First-principles data

With r2SCAN meta-GGA, we obtain for hexagonal Zr₆FeAl₂ (P6̄2m) a first-step H₂ uptake by mass of 0.43 %.